| crystal | space group | functional | remark | formation energy [eV per atom] | expt. |
|---|---|---|---|---|---|
| orthorhombic La-Cu-Al compound LaCuAl | Imm2 | DFT (PBEsol) | - | -0.33 | - |
| tetragonal copper cadmium lead sulfide (Cu2CdPbS4) | I-42m | PET-MAD-S 1.6 (machine-learned potential) | - | -0.45 | - |
| Te2O2I7Br | P1 | DFT (LDA) | doubtful: it includes the strain energy of another functional's geometry | -0.59 | - |
| monoclinic ordered Sr0.5Ca0.5BiF5 | C2 | DFT (r2SCAN) | - | -3.27 | - |
| cubic Ca-La-Pd-Zn compound CaLaPdZn | F-43m | MACE-MPA-0 (machine-learned potential) | - | -0.51 | - |
| rhombohedral BP | R-3m | WC | - | -0.36 | BP (cubic, F-43m): formation enthalpy -29 kcal/mol (295 K, from violet phosphorus) |
| rhombohedral ordered Mg0.8Hg0.2S | R3m | revTPSS | doubtful: it includes the strain energy of another functional's geometry | -1.19 | - |
| rhombohedral titanium zirconium vanadium selenide (TiZrVSe6) | R3 | PET-OMat-S (machine-learned potential) | doubtful: it includes the strain energy of another functional's geometry | -1.01 | - |
| trigonal TiSi2S6 | P-31m | DFT (r2SCAN) | - | -0.76 | - |
| tetragonal AgGaGeO4 | I-4 | DFT (r2SCAN) | - | -1.53 | - |
| tetragonal beryllium gold bromide (BeAu2Br4) | I-42m | SCAN+rVV10 | - | -0.49 | - |
| Tl2Cu6Se3S | Cm | DFT (PBEsol) | - | -0.18 | - |
| Ga5NP4 | Imm2 | r2SCAN+rVV10 | - | -0.44 | - |
| tetragonal calcium scandium arsenide (CaScAs) | P4/nmm | DFT (r2SCAN) | - | -1.09 | - |
| orthorhombic Mo-Ir-Rh compound Mo2IrRh | Pmm2 | PET-OMat-S (machine-learned potential) | - | -0.28 | - |
| orthorhombic calcium magnesium telluride (CaMg2Te3) | Immm | DFT (PBEsol) | - | -1.08 | - |
| rhombohedral Hf-Nb-Mo compound HfNbMo3 | R3m | rev-vdW-DF2 | doubtful: it includes the strain energy of another functional's geometry | -0.14 | - |
| Ir2PtCuAl4 | C222 | DFT (r2SCAN) | - | -0.85 | - |
| InGaBAlAs4 | Pm | DFT (PBEsol) | - | -0.06 | - |
| cubic gallium tantalum oxide (GaTaO4) | F-43m | hybrid DFT (HSE06) | - | -2.50 | - |
| rhombohedral barium calcium tantalum oxide (Ba2CaTa2O8) | R-3m | SevenNet-0 (machine-learned potential) | - | -2.94 | - |
| monoclinic ordered Mg0.25Zn0.5Cd0.25S0.5Se0.5 | Pm | SCAN+rVV10 | - | -0.98 | - |
| LaTaNi2Ge2 | P-3m1 | MS0 | - | -0.64 | - |
| tetragonal Ba2Mg2As2O | I4/mmm | DFT (r2SCAN) | - | -1.64 | - |